Computed values

Ruddlesden-Popper Sr2HfO4 (I4/mmm), Hf on Sr's site
functional: r2SCAN with HSE06 band edges
remark: further charges may be stable; The perfect crystal gains by a distortion that a defect or a carrier set off in another calculation, so it is probably unstable at 0 K, and these numbers are for the undistorted form; From another starting structure this defect rearranged the whole cell, so a lower form exists, its energies are upper limits, and its levels may be wrong
emission linewidth at 300 K for hole capture by the +1 charge state: 0.70 eV

o-HfO<sub>2</sub> (Pca2<sub>1</sub>), Co dopant on a Hf site
functional: r2SCAN with HSE06 band edges
full width at half maximum of the emission band at 300 K for electron capture at charge -1: 0.68 eV

monoclinic Y<sub>2</sub>Si<sub>2</sub>O<sub>7</sub> (P2<sub>1</sub>/m), vanadium dopant on an Y site
functional: r2SCAN with HSE06 band edges
remark: further charges may be stable
emission linewidth at 300 K for hole capture by the -1 charge state: 0.73 eV

fergusonite YNbO4 (C2/c), interstitial Nb
functional: r2SCAN with HSE06 band edges
full width at half maximum of the emission band at 300 K for electron capture at charge +5: 0.56 eV

beta-Ga<sub>2</sub>O<sub>3</sub> (C2/m), Pd at an interstitial site
functional: r2SCAN with HSE06 band edges
remark: further charges may be stable
emission linewidth at 300 K for hole capture by the +1 charge state: 0.63 eV

rhombohedral Sr<sub>7</sub>Zr(BO<sub>3</sub>)<sub>6</sub> (R-3), Nb dopant on a Zr site
functional: r2SCAN with HSE06 band edges
emission linewidth at 300 K for hole capture by the 0 charge state: 0.79 eV

monoclinic Ca<sub>2</sub>Zr<sub>3</sub>O<sub>8</sub> (C2/m), vanadium dopant on a Zr site, Wyck. 4h, x/a = 0, y/b = 0.26, z/c = 0.5
functional: r2SCAN with HSE06 band edges
emission linewidth at 300 K for hole capture by the 0 charge state: 0.69 eV

Sr2Hf3O8 (C2/m), Nb on Hf's site, site 4h at 0 0.26 0.5
functional: r2SCAN with HSE06 band edges
emission linewidth at 300 K for hole capture by the 0 charge state: 0.73 eV

hexagonal Tb<sub>3</sub>WO<sub>6</sub>(BO<sub>3</sub>) (P6<sub>3</sub>), W vacancy defect
functional: r2SCAN with HSE06 band edges
remark: further charges may be stable
full width at half maximum of the emission band at 300 K for electron capture at charge -1: 0.63 eV

tetragonal BaSr<sub>4</sub>Au<sub>2</sub>O<sub>8</sub> (I4/mmm), Ba-on-Au antisite defect
functional: r2SCAN with HSE06 band edges
remark: further charges may be stable
full width at half maximum of the emission band at 300 K for electron capture at charge 0: 0.51 eV

B-Nb<sub>2</sub>O<sub>5</sub> (C2/c), Nb vacancy defect
functional: r2SCAN with HSE06 band edges
full width at half maximum of the emission band at 300 K for electron capture at charge +2: 0.72 eV

hexagonal Sr<sub>4</sub>Ta<sub>2</sub>O<sub>9</sub> (P6<sub>3</sub>/m), W dopant on a Ta site
functional: r2SCAN with HSE06 band edges
emission linewidth at 300 K for hole capture by the 0 charge state: 0.71 eV